Formula & Space group & System & Theory & Remark & Result \\
\hline
wurtzite aluminum nitride & - & vacancy-Si pair (VAl–SiAl), net magnetization 3 μB (q = +1), 2 μB (q = 0) & r²SCAN & the spin is unsure; such values missed their lab check & ΔE_rel at q = +1, initial geometry q = 0 0.43 eV; dimensionless Huang–Rhys coupling constant S for the defect relaxing in charge state +1 from its charge 0 geometry 5.9; ħω_eff, charge state q = +1, along the +1/0 configuration coordinate 54 meV; ΔE_rel at q = 0, initial geometry q = +1 0.43 eV; dimensionless Huang–Rhys coupling constant S for the defect relaxing in charge state 0 from its charge +1 geometry 5.9; ħω_eff, charge state q = 0, along the +1/0 configuration coordinate 55 meV \\
monolayer PtS2 on a polar monolayer of α-In2Se3-type Al2Te3 & - & 2×2 on √3×√3 cells, rotated by 30°, the polar layer strained to fit, the polar layer's dipole away from PtS2, which lies on its sixfold side & HSE06 on r²SCAN+rVV10 geometries & not checked against measurements & valence band maximum relative to the vacuum above (at 0.40 of the way from Γ to K in the supercell's folded zone) -6.116 eV; layer 1 contribution to the VBM (layers counted from the bottom) 100 %; layer 2 contribution to the VBM (layers counted from the bottom) 0.00 %; conduction-band minimum referenced to the vacuum level above the slab, at M (folded supercell BZ) -4.692 eV; layer-resolved CBM weight (layer 1, numbered bottom to top) 88 %; layer-resolved CBM weight (layer 2, numbered bottom to top) 12 % \\
interstitial Ga near the interface of amorphous HfO2 on amorphous InGaZn4O7 & - & 0.1 Å into the amorphous HfO2 from interface 2, bonded to 5 O at charge +3, bonded to 5 O at charge +1 & HSE06 & one site in one model; this method missed its lab check & effective electron correlation energy, U_eff, of the defect in charge state +2 -2.02 eV \\
product complex of the gas-phase ligand exchange Zr(N(CH3)2)4 + AlCl3 → Zr(N(CH3)2)3Cl + Al(N(CH3)2)Cl2 & - & spin singlet & ωB97X-D3(BJ) & - & entropy difference ΔS vs. free reactants (298 K, 1 bar) -225.8 J/(mol K); r_N–Al (extra reactant–reactant bond) 1.89 Å; Mayer bond order (MBO) of the additional N–Al bond linking the reactants 0.71; sum of Hirshfeld charges on the atoms of the first reactant 0.33 e \\
sinoite (disilicon dinitride oxide) & - & F-Al pair (FO–AlSi), net charge 0 e & r²SCAN & - & average Bader charge of 3 N atoms 2.2 Å from the defect center -2.31 e; QTAIM charge of a single Si atom 2.5 Å away from the defect centre 3.11 e; QTAIM charge of a single Si atom 3.1 Å away from the defect centre 3.13 e; average Bader charge of 2 Si atoms 3.3 Å from the defect center 3.13 e; average Bader charge of 2 N atoms 3.3 Å from the defect center -2.30 e; average Bader charge of 2 Si atoms 3.4 Å from the defect center 3.13 e \\
OH-terminated α-cristobalite SiO2(101) bearing 4.9 single Si–OH groups per square nanometer & - & F atom (in F4W; bonded to W; one of 2 alike) of the adsorbed product of the step O-H* + O-WF5* → (O)2WF4* + HF (earlier: WF6 binds at O-H and loses F as HF), θ = 0.61 nm⁻² & PBEsol ΔSCF on r²SCAN+rVV10 geometries & its lab check passed, but had no case like this; the product may have lower forms; less sure, as electrons probably drifted into a level that the hole pulls down & F 1s BE (vs. E_vac of the adsorbate-free surface, one-point calibration to experiment) 691.37 eV \\
gas-phase protolysis TiCpCl2F + HF → TiCpClF2 + HCl & - & - & transition-state theory with Eckart tunneling on r²SCAN-D4//ωB97X-D3(BJ) & the same calculation in ωB97M-V missed its lab check on rates & common logarithm of the high-pressure limiting rate coefficient in cm³ molecule⁻¹ s⁻¹ at 100 °C -15.5; common logarithm of the high-pressure limiting rate coefficient in cm³ molecule⁻¹ s⁻¹ at 200 °C -15.1; common logarithm of the high-pressure limiting rate coefficient in cm³ molecule⁻¹ s⁻¹ at 300 °C -14.8; common logarithm of the high-pressure limiting rate coefficient in cm³ molecule⁻¹ s⁻¹ at 400 °C -14.6 \\
Al-substituted ZnTe (F-43m, Zn-site dopant fraction 6.25%, dopant concentration 1.1×10²¹ cm⁻³) & - & neutral dopants in a periodic supercell, lattice constants fixed at the undoped r2SCAN+rVV10 values, without SOC & HSE06 on r²SCAN geometries & this method missed its lab check & Moss–Burstein shift from rigid-band filling of the pure host to the same electron concentration 0.815 eV; optical mass m_opt of the unperturbed host bands filled to the same electron concentration 0.276 m₀; unscreened plasma energy of the undoped host in the rigid-band approximation at the same electron concentration 2.35 eV \\
a-HfO2 on a-SiO2 & - & O atom (bonded to 4 Hf at 2.03 to 2.69 Å; 4.5 Å from the defect's centre; 5.3 Å into the amorphous HfO2 from the interface) at interstitial H (charge -1; 2.9 Å into the amorphous HfO2 from the interface) in a stack & PBEsol ΔSCF on HSE06 geometries & atoms' shifts narrowly missed their lab check; one small model of the interface; includes a wider rearrangement of the stack & defect-induced shift in the O 1s binding energy of the same atom -0.52 eV; ΔEB^initial(O 1s) vs. the same atom without the defect -0.49 eV; screening part of the defect-induced O 1s core-level shift (same atom, with vs. without the defect) -0.03 eV \\
rutile titanium dioxide & P42/mnm & vacancy-F pair (VTi–FO), charge -3, atom: F with 2 Ti at 1.95 to 2.02 Å, part of the defect & HSE06 ΔSCF on r²SCAN geometries & such values missed their lab check, which had only other elements & ΔEB(F 1s) relative to F_O (q = +1) -0.75 eV \\
monoclinic HfO2(-111) fluorinated to 18.3 F atoms/nm² & - & surface Hf atom (bonded to 3 O, 4 F and H; 2.2 Å below the adsorbate-free surface's top heavy atom) beside intact adsorbed SiHMe3, θ = 0.76 nm⁻² & r²SCAN+rVV10 & the surface is metastable, as it has a lower form; a bond of the surface opens & minimum Hf–O bond length 1.96 Å; distance from Hf to its farthest bonded O neighbor 2.26 Å; minimum Hf–F bond length 2.03 Å; distance from Hf to its farthest bonded F neighbor 2.38 Å; d(Hf–H) 2.14 Å \\
reaction AlCl* + H* → Al* + HCl* on Al/Cu-terminated η2-CuAl(001) (axes b < c < a) & - & - & rev-vdW-DF2 & this method puts whole depositions too far uphill & ΔrE for separately adsorbed species 1.55 eV \\
amorphous In-Ga oxide (In:Ga = 2:1) & - & O atom (bonded to 2 In and 1 Ga; 2.99 Å from the defect) at an O vacancy holding one H (charge +1; as H on metal; the missing O was bonded to 2 In and 2 Ga; nearest metals Ga at 2.0 Å, In at 2.0 Å, In at 2.2 Å, Ga at 2.5 Å and Ga at 3.7 Å) & r²SCAN & such values missed their lab check; a learned potential made the glass & nuclear quadrupole coupling constant C_Q of ¹⁷O 5.41 MHz; electric field gradient asymmetry parameter 0.56 \\
amorphous In-Zn oxide (In:Zn = 1:2) & - & O atom (bonded to 2 In and 2 Zn; 3.74 Å from the defect) at an O vacancy holding two H (charge +2; as one H on metal and a hydroxyl; the missing O was bonded to 2 In and 1 Zn; nearest metals Zn at 1.9 Å, In at 2.0 Å, In at 2.0 Å, In at 3.2 Å and Zn at 3.9 Å) & HSE06 on r²SCAN geometries & such values missed their lab check; a learned potential made the glass & nuclear quadrupole coupling constant C_Q of ¹⁷O -2.44 MHz \\
Ir(EtCp)(chd) adsorbed on Ir(111) precovered with 3.7 NH per nm² & - & 1.61 nm² cell, chd: 1,3-cyclohexadiene & optB88-vdW//rev-vdW-DF2 & the same calculation in rev-vdW-DF2 missed its lab check on clean surfaces; the layer has a lower arrangement that the search missed; the search may have missed a lower arrangement of the layer; it binds differently on the clean surface & ΔΔE_ads vs. clean surface (positive = weaker binding) 0.25 eV \\
gas-phase dissociative electron attachment e⁻ + HfCl2(NEtMe) → HfCl2⁻ + NEtMe & - & - & CCSD(T)//ωB97X-D3(BJ) & not checked against measurements & thermodynamic threshold energy at 0 K 2.74 eV \\